With PBEsol ΔSCF on r2SCAN+rVV10 geometries, we obtain for a Cl atom (in Cl3Ti; bonded to Ti, and to Al of the surface; Cl-Ti 2.55 Å, Cl-surface Al 2.26 Å) of the adsorbed product of the step TiCl4 → TiCl3* + Cl* on clean AlN(10-10) (at a coverage of 1.08/nm²) (remark: its lab check passed, but had no case like this; the product may have lower forms) a Cl 2p3/2 BE (vs. E_vac of the adsorbate-free surface, one-point calibration to experiment) of 204.16 eV.
Calculations on a surface Cl atom (bonded to Ti of the adsorbate; 0.8 Å below the adsorbate-free surface's top heavy atom) beside reacted Ti(OMe)4 (turned into C4H12ClO4Ti (with Cl from the slab, on Si)) on Si(100)-(2×1):Cl with Cl–Si–Si–Cl dimers (at a coverage of 0.85/nm²) with HSE06 ΔSCF on r2SCAN+rVV10 geometries (remark: its lab check passed, but had no case like this; other products may be lower) yield a Cl 2p3/2 BE (vs. E_vac of the adsorbate-free surface, one-point calibration to experiment) of 203.58 eV.
With RPBE ΔSCF on r2SCAN+rVV10 geometries, we obtain for a Cl atom (bonded to Ge, and to Ni of the surface; one of 2 alike) of intact adsorbed GeCl4 on clean NiSi(010) (Pnma setting, b the shortest axis) (at a coverage of 0.89/nm²) (remark: its lab check passed, but had no case like this; the thin slab distorts; the surface is metastable, as it has a lower form; partly dissociated, with a bond stretched by over 18%; at best metastable, as a reacted form is lower) a Cl 2p3/2 core-level binding energy relative to EF (calibrated against one experimental peak) of 197.94 eV.
With RPBE ΔSCF on r2SCAN+rVV10 geometries, we obtain for a Cl atom (bonded to 3 Pd of the surface) of reacted SiCl4 (split into Cl3Si (on Pd) and Cl (on Pd)) on adsorbate-free Pd(111) (at a coverage of 0.95/nm²) (remark: its lab check passed, but had no case like this; other products may be lower) a Cl 2p3/2 core-level binding energy relative to EF (calibrated against one experimental peak) of 198.09 eV.
With r2SCAN ΔSCF on r2SCAN+rVV10 geometries, we obtain for a Cl atom (bonded to 3 W of the surface) of reacted SiCl2 (split into ClSi (on W) and Cl (on W)) on bare W(110) (coverage 0.88 per nm²) (remark: its lab check passed, but had no case like this; other products may be lower) a Cl 2p3/2 core-level binding energy relative to EF (calibrated against one experimental peak) of 199.57 eV.
With PBEsol ΔSCF on r2SCAN+rVV10 geometries, we obtain for a Cl atom (bonded to Hf, and to Zn of the surface) of intact adsorbed HfCl4 on fluorinated wurtzite ZnO(10-10), with 11.9 F per nm² (coverage 0.75 per nm²) (remark: its lab check passed, but had no case like this; the surface is metastable, as it has a lower form; at best metastable, as a reacted form is lower; a bond of the surface opens) a Cl 2p3/2 BE (vs. E_vac of the adsorbate-free surface, one-point calibration to experiment) of 205.69 eV.
Calculations on a Cl atom (bonded to Ga of the surface) of reacted SiCl4 (split into Cl3Si (on As) and Cl (on Ga)) on clean In0.5Ga0.5As(110) (at a coverage of 0.69/nm²) with PBEsol ΔSCF on r2SCAN+rVV10 geometries (remark: its lab check passed, but had no case like this; the alloy is an ordered stand-in; other products may be lower) yield a Cl 2p3/2 BE (vs. E_vac of the adsorbate-free surface, one-point calibration to experiment) of 202.80 eV.
With PBEsol ΔSCF on r2SCAN+rVV10 geometries, we obtain for a Cl atom (bonded to Nb; Cl-Nb 2.33 Å) of intact adsorbed NbCl5 on hydroxylated monoclinic HfO2(-111), with 2.3 terminal OH and 2.3 bridging OH per nm² (coverage 0.76 per nm²) (remark: its lab check passed, but had no case like this; a bond of the surface opens) a Cl 2p3/2 BE (vs. E_vac of the adsorbate-free surface, one-point calibration to experiment) of 203.56 eV.
With HSE06 ΔSCF on r2SCAN+rVV10 geometries, we obtain for a Cl atom (in Cl4Si2; bonded to Si, and to Si of the surface; Cl-Si 2.41 Å, Cl-surface Si 2.15 Å; one of 2 alike) of reacted Si2Cl6 (split into Cl4Si2 (on N and Si) and 2 × Cl (on Si)) on bare (0001) β-Si3N4 (at a coverage of 0.67/nm²) (remark: its lab check passed, but had no case like this; the surface is metastable, as it has a lower form; other products may be lower) a Cl 2p3/2 BE (vs. E_vac of the adsorbate-free surface, one-point calibration to experiment) of 205.54 eV.
With HSE06 ΔSCF on r2SCAN+rVV10 geometries, we obtain for a Cl atom (bonded to Al; accepting an H bond from O; one of 2 alike) of intact adsorbed AlCl3 on α-quartz SiO2(10-10) with 7.6 vicinal silanols per nm² (at a coverage of 0.76/nm²) (remark: its lab check passed, but had no case like this) a Cl 2p3/2 BE (vs. E_vac of the adsorbate-free surface, one-point calibration to experiment) of 205.04 eV.
With r2SCAN ΔSCF on r2SCAN+rVV10 geometries, we obtain for a Cl atom (bonded to Nb; one of 2 alike) of intact adsorbed NbCl5 on (2×2)-O_hcp/Ru(0001) at θ_O = 0.25 (at a coverage of 0.99/nm²) (remark: its lab check passed, but had no case like this) a Cl 2p3/2 core-level binding energy relative to EF (calibrated against one experimental peak) of 197.54 eV.
Calculations on a Cl atom (bonded to Al; accepting 2 H bonds from O) of intact adsorbed AlMe2Cl on amorphous Si2N2O surface bearing 1.7 NH2, 3.4 OH and 3.4 NH nm⁻² (at a coverage of 0.85/nm²) with r2SCAN ΔSCF on r2SCAN+rVV10 geometries (remark: its lab check passed, but had no case like this; one small patch, and a learned potential made the glass; the surface is metastable, as it has a lower form) yield a Cl 2p3/2 BE (vs. E_vac of the adsorbate-free surface, one-point calibration to experiment) of 203.94 eV.
Calculations on a Cl atom (bonded to 3 Ta of the surface; one of 2 alike) of reacted Cl2 (split into 2 × Cl (on Ta)) on bare Ta(110) (coverage 0.81 per nm²) with PBEsol ΔSCF on r2SCAN+rVV10 geometries (remark: other products may be lower) yield a Cl 2p3/2 core-level binding energy relative to EF (calibrated against one experimental peak) of 199.75 eV.
Calculations on a Cl atom (bonded to Si, and to Zr of the surface; accepting an H bond from O) of intact adsorbed SiH2Cl2 on hydroxylated (-111) face of monoclinic-phase ZrO2 bearing 4.5 bridging OH groups per square nanometer (at a coverage of 0.75/nm²) with PBEsol ΔSCF on r2SCAN+rVV10 geometries (remark: its lab check passed, but had no case like this; at best metastable, as a reacted form is lower; a bond of the surface opens) yield a Cl 2p3/2 BE (vs. E_vac of the adsorbate-free surface, one-point calibration to experiment) of 203.17 eV.
With HSE06 ΔSCF on r2SCAN+rVV10 geometries, we obtain for a surface Cl atom (bonded to Ga of the adsorbate; 0.6 Å below the adsorbate-free surface's top heavy atom) beside reacted GaEt3 (split into C4H10ClGa (with Cl from the slab, on Cl) and C2H5 (on Ge)) on Cl-terminated Si0.5Ge0.5(100)-(2×1) (one Cl per dimer atom) (at a coverage of 0.82/nm²) (remark: its lab check passed, but had no case like this; one random arrangement of the alloy; other products may be lower) a Cl 2p3/2 BE (vs. E_vac of the adsorbate-free surface, one-point calibration to experiment) of 203.76 eV.
With RPBE ΔSCF on r2SCAN+rVV10 geometries, we obtain for a Cl atom (bonded to 3 Ir of the surface) of the adsorbed product of the step WCl5 → WCl4* + Cl* on adsorbate-free Ir(111) (at a coverage of 0.98/nm²) (remark: its lab check passed, but had no case like this; the product may have lower forms) a Cl 2p3/2 core-level binding energy relative to EF (calibrated against one experimental peak) of 198.73 eV.
Calculations on a Cl atom (bonded to 2 In of the surface) of reacted HCl (split into Cl (on In) and H (on O)) on adsorbate-free In2O3(111) in the bixbyite structure (at a coverage of 0.56/nm²) with r2SCAN ΔSCF on r2SCAN+rVV10 geometries (remark: its lab check passed, but had no case like this; other products may be lower) yield a Cl 2p3/2 BE (vs. E_vac of the adsorbate-free surface, one-point calibration to experiment) of 203.55 eV.
With RPBE ΔSCF on r2SCAN+rVV10 geometries, we obtain for a Cl atom (bonded to Sn, and to Ti of the surface; one of 4 alike) of intact adsorbed SnCl4 on bare TiN(100) (coverage 0.86 per nm²) (remark: its lab check passed, but had no case like this) a Cl 2p3/2 core-level binding energy relative to EF (calibrated against one experimental peak) of 198.88 eV.
With HSE06 ΔSCF on r2SCAN+rVV10 geometries, we obtain for a Cl atom (in Cl3Si; bonded to Si; one of 3 alike) of reacted SiCl4 (split into Cl3Si (on O) and Cl (on La)) on hydroxyl-covered hexagonal La2O3(0001) bearing 10.0 OH groups per square nanometer (at a coverage of 0.83/nm²) (remark: its lab check passed, but had no case like this; one of several forms of this termination; the surface is metastable, as it has a lower form; other products may be lower; a little less sure, as it converged slowly) a Cl 2p3/2 BE (vs. E_vac of the adsorbate-free surface, one-point calibration to experiment) of 203.79 eV.
With HSE06 ΔSCF on r2SCAN+rVV10 geometries, we obtain for a Cl atom (bonded to Mo, and to Y of the surface; Cl-Mo 2.67 Å, Cl-surface Y 2.77 Å) of intact adsorbed MoO2Cl2 on adsorbate-free Y2O3(111) in the bixbyite structure (at a coverage of 0.52/nm²) (remark: its lab check passed, but had no case like this; partly dissociated, with a bond stretched by over 18%; at best metastable, as a reacted form is lower) a Cl 2p3/2 BE (vs. E_vac of the adsorbate-free surface, one-point calibration to experiment) of 203.49 eV.
With r2SCAN ΔSCF on r2SCAN+rVV10 geometries, we obtain for a Cl atom (in Cl3Ti; bonded to Ti; one of 3 alike) of the adsorbed product of the step TiCl4 → TiCl3* + Cl* on bare Ag(111) (coverage 0.87 per nm²) (remark: its lab check passed, but had no case like this; the product may have lower forms) a Cl 2p3/2 core-level binding energy relative to EF (calibrated against one experimental peak) of 198.80 eV.
With r2SCAN ΔSCF on r2SCAN+rVV10 geometries, we obtain for a Cl atom (in Cl3Si; bonded to Si; Cl-Si 2.11 Å) of the adsorbed product of the step Si2Cl6 → SiCl3* + SiCl3* (SiCl3 = trichlorosilyl) on clean MgO(100) (at a coverage of 0.71/nm²) (remark: its lab check passed, but had no case like this; the product may have lower forms) a Cl 2p3/2 BE (vs. E_vac of the adsorbate-free surface, one-point calibration to experiment) of 203.03 eV.
Calculations on a Cl atom (in Cl4Mo; bonded to Mo, and to Ni of the surface; one of 2 alike) of the adsorbed product of the step MoCl5 → MoCl4* + Cl* on adsorbate-free Ni(111) (at a coverage of 1.20/nm²) with r2SCAN ΔSCF on r2SCAN+rVV10 geometries (remark: its lab check passed, but had no case like this; the product may have lower forms) yield a Cl 2p3/2 core-level binding energy relative to EF (calibrated against one experimental peak) of 198.40 eV.
With HSE06 ΔSCF on r2SCAN+rVV10 geometries, we obtain for a Cl atom (in Cl3Si; bonded to Si; one of 6 alike) of the adsorbed product of the step Si2Cl6 → SiCl3* + SiCl3* (SiCl3 = trichlorosilyl) on bare Ge(100) p(2×2) surface with tilted dimers (at a coverage of 0.78/nm²) (remark: its lab check passed, but had no case like this; the product may have lower forms) a Cl 2p3/2 BE (vs. E_vac of the adsorbate-free surface, one-point calibration to experiment) of 204.27 eV.